DFT results

Calculations on interstitial oxygen close to the interface between Al<sub>2</sub>O<sub>3</sub> and Al<sub>0.25</sub>Ga<sub>0.75</sub>N(0001) (Al<sub>0.25</sub>Ga<sub>0.75</sub>N(0001) Ga-face/amorphous Al<sub>2</sub>O<sub>3</sub>, interface 1, 3.8 Å into the Al<sub>2</sub>O<sub>3</sub>, bonds to 2 Al + 1 O (q = 0), to 3 Al (q = -2)) with HSE06 (remark: one site in one model) yield a net spin magnetic moment in charge state -1 of 1 μ_B, a shortest bond length of the O atom, to Al, charge state -1 of 1.845 angstrom, an IAO charge of the O atom, charge state -1 of -0.71 e and a largest local magnetic moment by Hirshfeld analysis, on O, charge state -1 of 0.48 μ_B.

Calculations on N on O's site with added H near the interface of amorphous Al2O3 on amorphous InGaZnO4 (6.6 Å into the amorphous InGaZnO4 from interface 2) with HSE06 (remark: one site in one model; the passivant doesn't stay bonded at the defect) yield a net spin magnetic moment in charge state +5 of 1 μ_B and a largest local magnetic moment by Hirshfeld analysis, on N, charge state +5 of 0.52 μ_B.

With HSE06, we obtain for a Si vacancy near the interface of SiO2 on 4H-SiC(11-20) (3.8 Å into the 4H-SiC from interface 1, at a site bonded to 4 C) (remark: one site in one model) a net spin magnetic moment in charge state -3 of 1 μ_B, a shortest C–C internuclear distance across the vacancy with defect charge q = -3 of 3.31 angstrom and a largest local magnetic moment by Hirshfeld analysis, on C, charge state -3 of 0.55 μ_B.

With HSE06, we obtain for an oxygen vacancy with F added, close to the interface between SiO<sub>2</sub> and Si(001) (model 2) (0.8 angstroms inside the silicon from interface 1) (remark: one site in one model; the passivant doesn't stay bonded at the defect) a net spin magnetic moment in charge state 0 of 1 μ_B, a shortest bond length of the F atom, to Si, charge state 0 of 1.596 angstrom, an IAO charge of the F atom, charge state 0 of -0.54 e and a largest local magnetic moment by Hirshfeld analysis, on Si, charge state 0 of 0.45 μ_B.

Calculations on a Ga vacancy near the interface of Si3N4 on the polar faces of Al0.25Ga0.75N (3.2 Å into the Al0.25Ga0.75N from interface 1, the metal face, (0001), of Al0.25Ga0.75N against Si3N4, at a site bonded to 4 N) with HSE06 (remark: one site in one model) yield a net spin magnetic moment in charge state -1 of 2 μ_B, a shortest N–N internuclear distance across the vacancy with defect charge q = -1 of 3.46 angstrom and a largest local magnetic moment by Hirshfeld analysis, on N, charge state -1 of 0.74 μ_B.

Calculations on interstitial germanium near the interface of a HfO<sub>2</sub>/SiO<sub>2</sub> stack on Si<sub>0.75</sub>Ge<sub>0.25</sub>(001) strained to the Si lattice (7.0 Å into the Si0.75Ge0.25 from interface 4, the lower (001) face of Si0.75Ge0.25 against SiO2, bonded to 2 Ge + 4 Si at charge +2, bonded to 3 Si at charge -2) with HSE06 (remark: one site in one model) yield a net spin magnetic moment in charge state -2 of 0.00 μ_B, a shortest bond length of the Ge atom, to Si, charge state -2 of 2.329 angstrom and an IAO charge of the Ge atom, charge state -2 of -0.34 e.

Calculations on O interstitial near the interface between Al<sub>2</sub>O<sub>3</sub> and Ga-terminated GaAs(001) (8.1 Å into the GaAs from interface 2, the lower cation-terminated (001) face of GaAs against Al2O3, bonded to 1 As + 1 Ga at charge 0, bonded to 4 Ga at charge -2) with HSE06 (remark: one site in one model) yield a net spin magnetic moment in charge state -2 of 0.00 μ_B, a shortest bond length of the O atom, to Ga, charge state -2 of 2.036 angstrom and an IAO charge of the O atom, charge state -2 of -0.80 e.

Calculations on C_Hf near the a-HfO<sub>2</sub>/a-SiO<sub>2</sub> interface (within a-SiO<sub>2</sub>, 0.1 Å beyond interface 2, first shell of 7 O) with HSE06 (remark: one site in one model) yield a net spin magnetic moment in charge state 0 of 0.00 μ_B, a shortest bond length of the C atom, to O, charge state 0 of 1.192 angstrom and an IAO charge of the C atom, charge state 0 of 0.74 e.

Calculations on H interstitial near the interface between HfO<sub>2</sub> and Ga-terminated GaAs(001) (0.1 Å into the GaAs from interface 2, the lower cation-terminated (001) face of GaAs against HfO2, bonded to 1 O at charge +1, bonded to 1 Ga + 1 Hf at charge -1) with HSE06 (remark: one site in one model) yield a net spin magnetic moment in charge state +1 of 0.00 μ_B, a shortest bond length of the H atom, to O, charge state +1 of 0.977 angstrom and an IAO charge of the H atom, charge state +1 of 0.37 e.

Calculations on interstitial Ga near the interface of amorphous HfO2 on amorphous InGaZn4O7 (5.0 Å into the amorphous HfO2 from interface 1, bonded to 6 O at charge +3) with HSE06 (remark: one site in one model) yield a net spin magnetic moment in charge state +3 of 0.00 μ_B, a shortest bond length of the Ga atom, to O, charge state +3 of 1.831 angstrom and an IAO charge of the Ga atom, charge state +3 of 0.93 e.

Calculations on a Ga-site vacancy with 2 H atoms added, near the interface of Al<sub>2</sub>SiO<sub>5</sub> on (0001) GaN (3.5 Å into the GaN from its (0001) gallium-face interface with Al<sub>2</sub>SiO<sub>5</sub> (interface 1)) with HSE06 (remark: one site in one model; a broken-symmetry spin state) yield a net spin magnetic moment in charge state +1 of 0.00 μ_B and a largest local magnetic moment by Hirshfeld analysis, on N, charge state +1 of 0.74 μ_B.

Calculations on a Ge vacancy near the SiO<sub>2</sub>/Si<sub>0.5</sub>Ge<sub>0.5</sub>(001) interface (Si<sub>0.5</sub>Ge<sub>0.5</sub> strained to Si) (6.2 Å from interface 2 on the Si<sub>0.5</sub>Ge<sub>0.5</sub> side, at a site with 2 Ge and 2 Si nearest neighbours) with HSE06 (remark: one site in one model) yield a net spin magnetic moment in charge state -3 of 1 μ_B, a shortest distance between neighbouring atoms across the vacancy, Si-Ge, charge state -3 of 2.97 angstrom and a largest local magnetic moment by Hirshfeld analysis, on Si, charge state -3 of 0.24 μ_B.